formula  symmetry  system  theory  remark  result
PH₄I  P4/nmm  freestanding sheet, 2L  HSE06+D3  -  theoretical direct gap Eg,dir 4.216 eV
intermetallic Ag₃CuIn₃  P6₃/mmc  -  PET-OMAD-S (machine-learned potential)  -  C44 18.30 GPa; isotropic Poisson ratio (VRH) 0.407; longitudinal wave velocity of the polycrystalline aggregate 3.157 km s⁻¹; transverse acoustic velocity vT in polycrystalline form 1.249 km s⁻¹; elastic-constant Debye temperature TD 157.6 K
intermetallic La₄Ga₃Al  Pmm2  -  DFT (PBEsol)  -  electronic DOS in a window of about ±0.4 eV centered on the Fermi energy 1.107 states/eV per atom
InAlAs₂ (indium aluminum arsenide)  P3m1  Mg substitutional on Al, 1/9 substitution  MS2  doubtful: it includes the strain energy of another functional's geometry  energy of substitution 0.47 eV